Simulation summary

We ran rev-vdW-DF2 on the band of the antisymmetric N-C stretch of CH3 bonded to N (mixed with the rock of CH3 bonded to N; the lower in wavenumber of 2 such; one mode per cell) at the reacting site before the step O-Hf(C5H5)(NMe2)2* → O-HfH(C5H5)(NMe2)* + MeN=CH2 (earlier: HfCp(NMe2)3 binds at O-H and loses NMe2 as HNMe2) on OH-terminated α-cristobalite SiO2(101) with 4.9 single Si-OH groups per nm² (slab model with a cell area of 1.6 nm²) (remark: not checked against measurements) and found that its out-of-plane IR intensity per cell is 0.7 km/mol.

When an O atom (bonded to 1 In and 2 Ga at 1.87 to 2.21 Å) in InGaZnO4 (amorphous, quench rate = 3 K/ps) (pristine, quenched model 6) is calculated with LAK on r²SCAN geometries (remark: such values missed their lab check; a learned potential made the glass), the ¹⁷O NMR quadrupolar coupling parameter C_Q is 2.74 MHz.

When a Zn atom (bonded to 4 O; 3.31 Å from the defect) at interstitial H (charge +1; as a hydroxyl; nearest metals Ga at 2.5 Å, Zn at 2.6 Å, Ga at 2.7 Å, In at 2.7 Å and In at 2.8 Å) in amorphous In-Ga-Zn oxide (In:Ga:Zn = 1:1:2) is calculated with r2SCAN meta-GGA (remark: not checked against measurements; a learned potential made the glass; includes a lasting rearrangement of the glass; without the cell's charged background, about 0.2 eV higher per unit of positive charge; with the core hole its sign may differ), the Zn 1s BE shift (initial state only) vs. mean Zn BE of the defect-free film is 0.12 eV and the change in the atom's initial-state Zn 1s binding energy on introducing the defect is -0.01 eV.

We ran ωB97M-V/C-PCM//B3LYP-D4 on the aqueous cleavage of the Si-N bond of Si(OH)3-NH2 (a cluster model of silicon nitride) by HF2⁻ (2 further explicit waters, etchant at 1 mol/L, associative path) (remark: this method missed its lab check; ωB97M-V's Si-N barriers are far below those from measured etch rates) and found that its ΔG‡ at 25 °C (maximum rise in G from the reactants or any prior minimum) is 46.0 kJ mol⁻¹ and its lg(k/s⁻¹) per bond from Eyring theory at 25 °C and c(etchant) = 1 mol/L is 4.7.

When a Ga vacancy with added 2 H near the interface of Al2O3 on GaN(0001) (0.8 Å into the GaN from interface 1, the Ga face, (0001), of GaN against Al2O3) is calculated with r2SCAN meta-GGA (remark: one site in one model; not checked against measurements), the binding energy (positive if bound) relative to 2 separate atoms of interstitial H 5.1 Å into the GaN (Fermi level at mid-gap of GaN) is 6.91 eV.

When RhF6(ads) on (Al,Rh)-terminated RhAl(110) with F preadsorbed at 9.9 nm⁻² (periodic surface cell of 1.01 square nanometres) is calculated with r²SCAN+rVV10//rev-vdW-DF2 (remark: the same calculation in rev-vdW-DF2 missed its lab check on clean surfaces; the surface itself rearranges; the layer rearranges into a lower form than its reference; an adsorbed state may be short-lived; it may split as it lands; the layer has a lower arrangement that the search missed; the search may have missed a lower arrangement of the layer; may include a further rebuilding of the surface), the E_ads (negative if bound) is -8.29 eV.

We ran r²SCAN on HSE06 geometries on Bi on Si's site next to Zn on Si's site in diamond cubic Si (space group Fd-3m) (charge 0, spin 1/2, about Cs symmetry, nucleus: Bi with 3 Si at 2.61 to 2.63 Å and 1 Zn at 2.66 Å, part of the defect, 3.82 Å from the atom with the most spin) (remark: probably depends on the cell's size; rough, as it's sensitive to the k-mesh; the isotropic part lacks core polarization) and found that its isotropic hyperfine constant a_iso of bismuth-209 is -28.9 MHz and its anisotropic ²⁰⁹Bi hyperfine constant b (A∥ = a + 2b) is 9.58 MHz.

We ran HSE06 hybrid DFT on a bromine atom occupying a selenium lattice site in MgZn7Se8 (space group F-43m) (ordered alloy, 16e Wyckoff site, mixed Zn3Mg1 coordination shell, average bond length 2.47 Å) and found that its d_min(Br–Mg), q = +1 is 2.59 Å and its displacement of Br from the lattice site in charge state +1 is 0.02 Å.

We ran LAK on r²SCAN geometries on a Ga atom (with a share of the trapped electrons; neighbours O at 1.94, 2.01 and 2.07 Å; nearest metal Zn at 2.46 Å; 1.85 Å from the defect) at an O vacancy holding one H (charge -1; as H on metal; the missing O was bonded to 1 In, 1 Ga and 1 Zn; nearest metals Zn at 1.7 Å, Ga at 1.9 Å, In at 2.6 Å, Ga at 3.0 Å and Ga at 3.4 Å) in amorphous In-Ga-Zn oxide (In:Ga:Zn = 1:2:1) (remark: such values missed their lab check; a learned potential made the glass; it may ionize in a larger cell; metals trap two of the electrons, and in HSE06 such forms are almost never as stable as charge +1) and found that its C_Q(⁷¹Ga) is -30.6 MHz and its asymmetry parameter η of the electric field gradient tensor is 0.39.

When the reaction WBr5* + H* → WBr4* + HBr* on Si-terminated tetragonal WSi2(112) precovered with 7.2 H per nm² (1.24 nm² cell) is calculated with harmonic transition-state theory on optB88-vdW//rev-vdW-DF2 (remark: the same calculation in rev-vdW-DF2 missed its lab check on clean surfaces' barriers; the layer rearranges into a higher form than its reference, and a lower one may exist; the barrier may be too high, as the path starts above the reactants' lowest state; may be too fast, as any rise to the separated fragments isn't counted), the log10 of the forward rate constant in site⁻¹ s⁻¹ at 200 °C and unit coverages is -8.5, the log10 of the forward rate constant in site⁻¹ s⁻¹ at 300 °C and unit coverages is -4.7 and the log10 of the forward rate constant in site⁻¹ s⁻¹ at 400 °C and unit coverages is -2.0.

When the ligand transfer F* + AlCl(CH3)2 → CH3* + AlFCl(CH3), which hands CH3 to a top Al atom (originally bonded to 6 F; already with 2 CH3 in place of as many F) on α-AlF3(01-12) at its sixfold site (1.92 nm² cell) is calculated with rev-vdW-DF2//r²SCAN+rVV10 (remark: r2SCAN+rVV10 missed its lab check on barriers; a higher saddle may lie on the way; a lower path may exist; other bonds change too; the barrier may be largely the molecule's release from another site), the activation energy E_a, referenced to the adsorbed state is 1.09 eV, the E_TS − E_separated reactants is -0.72 eV, the activation energy of the reverse reaction, measured from an intermediate is 0.69 eV and the largest cumulative energy rise from any state to a later one on the reaction and desorption pathway is 2.39 eV.

We ran HSE06+D3(BJ) on an O vacancy near the interface of amorphous Al2O3 on monolayer WSe2 (2.1 Å into the amorphous Al2O3 from interface 1, at a site bonded to 3 Al) (remark: one site in one model; one charge is only metastable; not converged with the cell's size; a lower structure may be missing; this method missed its lab check; includes rebonding) and found that its vertical +1→+2 CTL above the VBM of 1L WSe2 is -0.11 eV, its Franck-Condon relaxation energy in charge state +2 after the vertical transition from +1 is 2.21 eV and its ΔQ (+2/+1) is 12.1 amu^½ Å.

When chlorine at an interstitial site in fluorite CaF2 is calculated with DD-RSH-CAM (remark: the guest may have taken a host atom's site), the d_min(Cl–F), q = +3 is 1.73 Å.

When H-doped anatase TiO2 (I41/amd) with 0.781% of the O sites substituted (4.6×10²⁰ cm⁻³) (periodic charge-neutral doping, pristine r2SCAN lattice constants, SOC not included) is calculated with r2SCAN meta-GGA (remark: not checked against measurements), the dopant-induced VB edge shift (host-core reference) is -0.025 eV, the retained spectral weight at the valence band maximum (VBM) is 98 %, the H share of the VB edge is 0.0 %, the ΔE_CBM (doped minus undoped, host cores aligned) is 0.020 eV, the conduction-band-edge spectral weight after doping is 99 % and the percentage contribution of hydrogen to the conduction band minimum (CBM) is 0.0 %.

When the bound Cl–vacancy pair, with the vacancy on the V site, in VN (space group P-6m2) is calculated with PBEsol on rescaled r²SCAN geometries (remark: not checked against measurements; the lowest interstitial has a host atom off its site, which may take a high barrier to reach; in the undisturbed crystal it would dissolve less, bind to vacancies much more strongly and perhaps move faster; the small cell strains the interstitial, raising its energy), the log₁₀ c_v for 50% Cl trapping at 100 °C (c_v in vacancies per host atom) is -55.2, the log₁₀ c_v for 50% Cl trapping at 400 °C (c_v in vacancies per host atom) is -31.0 and the log₁₀ c_v for 50% Cl trapping at 800 °C (c_v in vacancies per host atom) is -19.7.

We ran r²SCAN+rVV10 on a wurtzite-phase AlN(0001) film with top and bottom RuAl(110) electrodes shorted together (8 cation planes thick, CsCl-type RuAl strained to fit the film, abrupt single-domain model, polarized from bottom to top, with one N moved from the film's outermost layer into the electrode at the bottom interface, one per 83 Å², neutral cell, planes counted from the interface that the polarization points away from) (remark: not checked against measurements; the electrode is strained by up to 6.2%) and found that its layer-projected DOS at the Fermi energy, cation layer 1 is 0.013 per eV per cation, its layer-projected DOS at the Fermi energy, cation layer 2 is 0.00093 per eV per cation, its layer-projected DOS at the Fermi energy, cation layer 3 is 9.7e-05 per eV per cation, its layer-projected DOS at the Fermi energy, cation layer 4 is 1.7e-05 per eV per cation, its layer-projected DOS at the Fermi energy, cation layer 5 is 6.3e-05 per eV per cation and its layer-projected DOS at the Fermi energy, cation layer 6 is 0.00050 per eV per cation.